Formula; Space group; System; Method; Result
tetragonal Ni-Cu-Al compound NiCu₃Al₄; P4/mmm, #123; In(Al) (14-fold site), 12.5% In; PBEsol; "lattice constant a 2.996 Å; lattice constant c 11.61 Å; mean distance from the doped site to its 14 nearest neighbours 2.797 Å; change in volume per atom 3.705 %"
monoclinic FeCoO₄ (iron cobalt oxide); P2/m, #10; two-dimensional (2D) nanosheet, 2 layers; r2SCAN+rVV10; magnetic moment 0.50 μB per atom